Computed values

hexagonal RuMgY (space group P-62m) was studied in r2SCAN meta-GGA, where its ε2^inter(3 eV) equals 13 and its ε2^inter(5 eV) equals 4.7.